DFT results

monoclinic HPbSeBr (C2/m, #12)
functional: r2SCAN+rVV10
mean separation ⟨d⟩ between bromine and its 3 closest neighbors: 2.974 angstrom